Within r2SCAN+rVV10, HfO₂ (Pca2₁) doped with Ce at 6.25% of the cation sublattice ((001) film at -1% biaxial strain, one quasi-random Hf30Ce2O64 cell, uniform polarization reversal through the tetragonal structure) (remark: this method missed its lab check; real films switch at far lower fields) is found to have an ideal coercive field from the steepest point of the switching energy profile, forward of 17.1 MV/cm and an intrinsic E_c from the steepest slope of the path (backward) of 16.5 MV/cm.
the gas-phase reaction SiMe3(NEtMe) → SiMe3(NHMe) + C2H4 was studied in transition-state theory on ωB97M(2)//PBE0-D3(BJ) (remark: not checked against measurements), where its common logarithm of the unimolecular rate coefficient in the high-pressure limit (s⁻¹), 200 °C equals -17.6, its common logarithm of the unimolecular rate coefficient in the high-pressure limit (s⁻¹), 300 °C equals -12.2 and its common logarithm of the unimolecular rate coefficient in the high-pressure limit (s⁻¹), 400 °C equals -8.4.
An O atom (bonded to 1 Ga and 2 Zn; to 2 In, 1 Ga and 1 Zn without the defect; 2.79 Å from the defect) at an O vacancy (charge +2; the missing O was bonded to 1 In, 1 Ga and 1 Zn; nearest metals Zn at 2.4 Å, Ga at 2.7 Å, In at 2.8 Å, Zn at 3.2 Å and Zn at 3.3 Å) in amorphous In-Ga-Zn oxide (In:Ga:Zn = 5:1:6) was studied in DFT-r2SCAN (remark: not checked against measurements; a learned potential made the glass; without the cell's charged background, about 0.2 eV higher per unit of positive charge; with the core hole its sign may differ), where its initial-state O 1s binding energy relative to the average for oxygen in the defect-free film equals -0.08 eV and its initial-state O 1s core-level binding energy shift relative to the same atom in the defect-free structure equals -0.20 eV.
The point defect Ru_Al in α-Al₂O₃ (net spin 1 μB at charge -4 and 0 μB at charge -5) was studied in DFT-HSE06 (remark: one charge is never the lowest (negative U); an unsure charge correction; such barriers missed their lab check, and real ones can be far lower), where its classical electron-capture energy barrier from the crossing of the configuration-coordinate curves, initial charge -4 equals 0.10 eV and its Marcus electron-capture barrier, q = -4 equals 0.10 eV.
Within transition-state theory on r2SCAN+rVV10, the reaction O-H* + hexyne → O-(hexyne·H)* (hexyne = 3-hexyne) on amorphous MoO3 with 4.1 OH per nm² (a model of molybdenum's native oxide) (1.46 nm² cell, gas at 10 Pa) (remark: this method missed its lab check on sticking probabilities; a structure isn't fully relaxed; one patch of a glass that a learned potential made; the product can fall back, so it assumes a further step that takes 1 s) is found to have a lg(r_net / s⁻¹) per site, competing pathways excluded, T = 150 °C of -3.4, a lg(r_net / s⁻¹) per site, competing pathways excluded, T = 250 °C of -2.9, a lg(r_net / s⁻¹) per site, competing pathways excluded, T = 350 °C of -2.6 and a lg(r_net / s⁻¹) per site, competing pathways excluded, T = 450 °C of -3.0.
Within DFT-r2SCAN, the Hᵢ-Hᵢ complex in A-La₂O₃ (charge +2, at a 4-fold site of O, C1 but nearly Cs symmetry, local vibrational mode: the 6th highest of 6, shared by the defect's H and H) is found to have a harmonic vibrational wavenumber of 964 cm-1 and a harmonic frequency with both H atoms of the defect replaced by D of 690 cm-1.
One H2 molecule in densified amorphous SiO2 (at one cell's bottleneck, in a ring of 6 Si and 6 O atoms, centred 1.85 Å from the nearest atom of the undisturbed glass, closest contact H to O 2.06 Å) was studied in r2SCAN+rVV10 (remark: not checked against measurements; the glass is a bond-switching model), where its permeation activation energy E_P (maximum along the most favorable pathway through the glass, measured from the free gas) equals 1.05 eV, its overall diffusion barrier along the optimal minimum-energy path (MEP) through the glass, referenced to the lowest-energy site equals 1.11 eV and its zero-point energy correction to the permeation barrier equals 0.18 eV.
The reaction toluidine → C7H8N* + H* (by N-H scission; toluidine = p-toluidine) on Mo (110), bare (1.12 nm² cell) was studied in rev-vdW-DF2//r2SCAN+rVV10 (remark: r2SCAN+rVV10 missed its lab check on barriers), where its E_a from the adsorbed state equals 0.87 eV and its E_TS relative to the separated reactants equals -2.36 eV.